First-principles data

ωB97M-V//PBE0-D3(BJ) gives the gas-phase reaction CH3CH2CH2CH3 → 2 C2H5 a ΔH_298K of reaction of 366.4 kJ/mol.

PBE0-D3(BJ) predicts that the gas-phase reaction Al(CH2CHCH2)I2 → AlI + CH2CHCH2I (remark: not checked against measurements) has a ΔH_298K of reaction of 260.1 kJ/mol and an entropy change of the reaction at 298 K and 1 bar of 152 J/(mol K).

CCSD(T)//PBE0-D3(BJ) predicts that the gas-phase reaction Ti(OMe)4 + H2S → Ti(OMe)3(SH) + MeOH (remark: not checked against measurements) has a ΔH_298K for the reaction of 30.6 kJ/mol.

ωB97M-V//PBE0-D3(BJ) predicts that the gas-phase reaction SiCl3(NHtBu) → SiCl3(NH2) + Me2C=CH2 (remark: not checked against measurements) has a ΔH_298K for the reaction of 67.6 kJ/mol, a reaction Gibbs energy, Δ_rG, at T = 298 K and p = 1 bar of 11 kJ/mol, a reaction Gibbs energy, Δ_rG, at T = 500 K and p = 1 bar of -29 kJ/mol and a reaction Gibbs energy, Δ_rG, at T = 700 K and p = 1 bar of -70 kJ/mol.

PBE0-D3(BJ) gives the gas-phase reaction InCl2(NHiPr) → InCl2(NH2) + propene (remark: not checked against measurements) a ΔH_298K for the reaction of 77.2 kJ/mol and a ΔrS(298 K, 1 bar) of 180 J/(mol K).

CCSD(T)//PBE0-D3(BJ) predicts that the gas-phase reaction Ru(EtCp)Et(CO)2 + NH3 → Ru(EtCp)(NH2)(CO)2 + C2H6 (remark: not checked against measurements) has a ΔH_298K for the reaction of 18.9 kJ/mol.

ωB97M-V//PBE0-D3(BJ) gives the gas-phase reaction SiMe(OMe)3 + NH3 → SiMe(NH2)(OMe)2 + MeOH (remark: not checked against measurements) a ΔH_298K for the reaction of 48.1 kJ/mol, a reaction Gibbs energy, Δ_rG, at T = 298 K and p = 1 bar of 42 kJ/mol, a reaction Gibbs energy, Δ_rG, at T = 500 K and p = 1 bar of 36 kJ/mol and a reaction Gibbs energy, Δ_rG, at T = 700 K and p = 1 bar of 29 kJ/mol.

ωB97M-V//PBE0-D3(BJ) gives the gas-phase reaction WOI3 → WOI2 + I (remark: not checked against measurements) a ΔH_298K of reaction of 217.6 kJ/mol.

r2SCAN-D4//PBE0-D3(BJ) predicts that the gas-phase reaction MoF6 + NH3 → MoF5(NH2) + HF (remark: not checked against measurements) has a ΔH_298K for the reaction of 39.5 kJ/mol.

ωB97M-V//ωB97X-D3(BJ) predicts that the vapor-phase conversion of CuI into CuH₂I via H₂ oxidative addition (remark: this method missed its lab check on transition metals' reaction enthalpies; a species has a lower, rearranged form; the path may end in a higher isomer of the product; a species is a high-lying triplet, not what would really form) has a 298 K reaction enthalpy of 260.2 kJ/mol, a Gibbs free energy change for the reaction at 100 °C and 1 bar of 289.2 kJ/mol, a Gibbs free energy change for the reaction at 200 °C and 1 bar of 297.2 kJ/mol, a Gibbs free energy change for the reaction at 300 °C and 1 bar of 305.0 kJ/mol and a Gibbs free energy change for the reaction at 400 °C and 1 bar of 312.9 kJ/mol.

ωB97M-V//PBE0-D3(BJ) predicts that the gas-phase reaction AlH(CH3)F → AlH(CH3) + F (remark: not checked against measurements) has a ΔH_298K of reaction of 670.9 kJ/mol.

CCSD(T)//ωB97X-D3(BJ) predicts that the reaction of AlF₃ with SiH₄ to form Al(SiH₃)F₂ and HF in the gas phase (remark: not checked against measurements) has a 298 K reaction enthalpy of 166.8 kJ/mol.

rev-vdW-DF2//PBE0-D3(BJ) predicts that the gas-phase reaction Ru(CH2CHCH2)2(cod) → Ru(cyclo[CH2CH2CHCHCH2CHCHCH])(CH2CHCH2) + CH3CHCH2 (cod: 1,5-cyclooctadiene) (remark: not checked against measurements) has a ΔH_298K of reaction of 124.4 kJ/mol.

ωB97M(2)//PBE0-D3(BJ) gives the gas-phase reaction cyclo[C(CH2)CHCHCHCH] → cyclo[C(CH)CHCHCHCH] + H a ΔH_298K of reaction of 471.6 kJ/mol.

ωB97M-V//ωB97X-D3(BJ) predicts that the reaction of WF₆ with SiH₂Cl₂ to form W(SiHCl₂)F₅ and HF in the gas phase (remark: not checked against measurements) has a 298 K reaction enthalpy of 158.4 kJ/mol, a Gibbs free energy change for the reaction at 100 °C and 1 bar of 159.4 kJ/mol, a Gibbs free energy change for the reaction at 200 °C and 1 bar of 160.6 kJ/mol, a Gibbs free energy change for the reaction at 300 °C and 1 bar of 161.8 kJ/mol and a Gibbs free energy change for the reaction at 400 °C and 1 bar of 163.0 kJ/mol.

CCSD(T)//ωB97X-D3(BJ) gives the gas-phase ligand exchange AlCl3 + SiH2I2 → AlCl2I + SiH2ClI (remark: not checked against measurements) a 298 K reaction enthalpy of -0.7 kJ/mol.

PBE0-D3(BJ)//ωB97X-D3(BJ) predicts that the gas-phase ligand exchange WOCl4 + Si2H6 → WH(O)Cl3 + SiH3SiH2Cl (remark: not checked against measurements) has a 298 K reaction enthalpy of -7.3 kJ/mol.

ωB97M(2)//PBE0-D3(BJ) gives the gas-phase reaction C2H6 → C2H4 + H2 (remark: not checked against measurements) a ΔH_298K of reaction of 143.8 kJ/mol.

r2SCAN-D4//PBE0-D3(BJ) gives the gas-phase reaction Cu(thd)2 + H2 → CuH(thd) + Hthd (thd: 2,2,6,6-tetramethyl-3,5-heptanedionato) (remark: not checked against measurements) a ΔH_298K for the reaction of 146.3 kJ/mol.

PBE0-D3(BJ) predicts that the gas-phase reaction Al(CH3CH(CH2)CH3)2(CH2CHCH2) → Al(CH3CH(CH2)CH3)(CH2CHCH2)(CH3) + CH3CHCH2 (remark: not checked against measurements) has a ΔH_298K of reaction of 87.7 kJ/mol and an entropy change of the reaction at 298 K and 1 bar of 196 J/(mol K).

ωB97M-V//ωB97X-D3(BJ) (ωB97X-V for some structures) predicts that the gas-phase oxidative addition Ru(cymene) + NH3 → RuH(cymene)(NH2) (cymene: p-cymene) (remark: this method missed its lab check on transition metals' reaction enthalpies) has a 298 K reaction enthalpy of -163.7 kJ/mol, a Gibbs free energy change for the reaction at 100 °C and 1 bar of -99.4 kJ/mol, a Gibbs free energy change for the reaction at 200 °C and 1 bar of -82.0 kJ/mol, a Gibbs free energy change for the reaction at 300 °C and 1 bar of -64.7 kJ/mol and a Gibbs free energy change for the reaction at 400 °C and 1 bar of -47.6 kJ/mol.

r2SCAN+rVV10//PBE0-D3(BJ) gives the gas-phase reaction CF2O → CFO + F a ΔH_298K of reaction of 505.2 kJ/mol.

optB88-vdW//PBE0-D3(BJ) gives the gas-phase reaction cyclo[CH2CH2CH2CH2CHCH] → chd + H2 (chd: 1,3-cyclohexadiene) (remark: not checked against measurements) a ΔH_298K of reaction of 95.8 kJ/mol.

PW6B95-D3(BJ)//ωB97X-D3(BJ) predicts that the gas-phase protolysis Cu(acac)2 + HCOOH → Cu(HCOO)(acac) + Hacac (Hacac: acetylacetone (enol), acac: acetylacetonate) (remark: the same calculation in ωB97M-V missed its lab check on transition metals' reaction enthalpies) has a 298 K reaction enthalpy of 18.7 kJ/mol.